First-principles data

Formula  Space group  Case  Method  Remark  Top optical phonon [cm-1]
cubic PtHfSi  F-43m, no. 216  under 2.5 GPa pressure  DFT (r2SCAN)  without LO-TO splitting  269